crystal & symmetry & theory & result \\
\hline
rhombohedral Cr3MgO24S6 & R3 & r2SCAN+U shifted to the HSE06 gap & refractive index n (λ → ∞) 2.28; electronic dielectric constant 5.19; real part of the complex refractive index at 589 nm 1.27; Δn(λ → ∞) 0.345; optical anisotropy Δn (589 nm) 0.238; lowest photon energy with direct absorption coefficient α_dir ≥ 1 μm⁻¹ 1.10 eV \\
CsSmGeS4 & P212121 & r2SCAN+rVV10 shifted to the HSE06 gap & refractive index n (λ → ∞) 2.19; electronic dielectric constant 4.79; real part of the complex refractive index at 589 nm 2.28; Δn(λ → ∞) 0.076; optical anisotropy Δn (589 nm) 0.096; Abbe number 18 \\
Ba3BP3O12 & Ibca & r2SCAN shifted to the HSE06 gap & refractive index n (λ → ∞) 1.63; electronic dielectric constant 2.67; real part of the complex refractive index at 589 nm 1.65; Δn(λ → ∞) 0.021; optical anisotropy Δn (589 nm) 0.022; Abbe number 74 \\
monoclinic Hg3Se4Tl2 & C2/c & r2SCAN+rVV10 shifted to the HSE06 gap & refractive index n (λ → ∞) 3.08; electronic dielectric constant 9.50; real part of the complex refractive index at 589 nm 3.68; Δn(λ → ∞) 0.269; optical anisotropy Δn (589 nm) 0.174; lowest photon energy with direct absorption coefficient α_dir ≥ 1 μm⁻¹ 2.15 eV \\